Computed values

NaSnP [Cmc21], Ge substituting for P, under +1% of biaxial strain in the (10-10) plane (on the ordered crystal's own axes), 1 in 8 / HSE03 (remark: doubtful) / total spin moment ms of the cell 0.992 μB
Ga3PAs2(100) [Imm2, No. 44], 6.0 Å film / revPBE / ionization energy 5.00 eV
InSb, (100) slab, about 12 Å thick / GGA-PBEsol / work function Φ 4.42 eV
antifluorite K2Te / PET-OMAD-S+D3(BJ) (machine-learned potential) / formation enthalpy -1.00 eV per atom
FeCrO3 [R-3, No. 148], neutral chromium self-interstitial (Cr_i), 40-atom cell / GGA-PBEsol / calculated occupied-unoccupied gap 0.000 eV
shandite-type Sn2Co3S2 / GGA-PBE / lattice parameter a 5.386 Å / c 13.19 Å [experiment: a = 5.367 Å (rhombohedral)]
Bi2GaIn [P-4m2, No. 115] / WC (remark: doubtful) / DOS within ~0.2 eV of EF 0.244 states/eV per atom
ZrSSe [P63mc], P substituting for S, 1 in 8 / LDA (remark: doubtful) / DOS within ~0.4 eV of EF 0.364 states/eV per atom
RuNi [R-3m], (10-10) surface, 6.0 Å film / r²SCAN / DOS within ~0.2 eV of EF 1.613 states/eV per atom
BiSbSeTe2 [P2/m, No. 10], nanosheet, 1 layer / HSE03 / calculated E_gap 1.01 eV
Zn2Mg2S3Se [P3m1, No. 156], antimony replacing selenium (Sb_Se), 1 in 4 / GGA-PBEsol (remark: doubtful: the moment doesn't fit the electron count, so bands are partly filled on this k-mesh) / total spin moment ms of the cell 0.556 μB / maximum site-projected spin moment 0.099 μB
Al2Zr4CS [P-3m1, No. 164], phosphorus replacing carbon (P_C), 1 in 4 / PET-OMAD-S (machine-learned potential) / energy of substitution -0.36 eV
Sb, (0001) slab, about 11 Å thick, with As for the outermost Sb / GGA-PBEsol / calculated E_gap 0.00 eV
ZnNi3Fe2 [P4/mmm, No. 123] / WC / DOS within ~0.4 eV of EF 1.264 states/eV per atom / spin polarization near the Fermi level -11.67 % / maximum site-projected spin moment 2.595 μB
Sn2SeTe [R-3m], (11-20) surface, 4.3 Å film / GGA-PBEsol / calculated minimum vertical band gap 1.076 eV
SnGe4STe4 [P1, No. 1], neutral interstitial hydrogen (H_i), 30-atom cell / rVV10 / max. displacement of host atoms 0.440 Å
MoWSe4 [Pmma, No. 51], nanosheet, 2 layers / rVV10 / average nearest-neighbor distance 2.574 Å / out-of-plane distance between the outermost atoms 10.00 Å / mean spacing of neighbouring layers 6.608 Å
zinc-blende GaSb [F-43m, No. 216] / WC / calculated E_gap 0.22 eV [experiment: band gap = 0.7 eV (sphalerite)]
Fe2SrAs2 [I4/mmm, No. 139] / GGA-PBEsol (remark: doubtful: it includes the strain energy of another functional's geometry) / formation enthalpy -0.58 eV per atom
Nb2TaP3(010) [Cc, No. 9], 14.1 Å film / GGA-PBEsol / specific surface energy 2.62 J m-2
rock-salt AlAs [Fm-3m, No. 225], neutral arsenic-site vacancy (V_As), 54-atom cell, Al-rich / LDA (remark: doubtful: it includes the strain energy of another functional's geometry) / formation energy 0.69 eV
MoW(010) [Cmmm, No. 65], 9.0 Å film / GGA-PBE / DOS within ~0.2 eV of EF 0.902 states/eV per atom
IrSbTe [Pca21], (100) surface, 12.8 Å film / GGA-PBE (remark: doubtful: it includes the strain energy of another functional's geometry) / specific surface energy 0.99 J m-2
LaNi2P2 [I4/mmm] / GGA-PBE / formation enthalpy -1.01 eV per atom